Calculations on KReCl$_{6}$ [No. 148] with DFT-r2SCAN yield an E$_{form}$ of -1.2 eV atom⁻¹.

Calculations on BaLaCuS2Te [Cmcm] with DFT-HSE06 yield an E$_{form}$ of -1.8 eV atom⁻¹.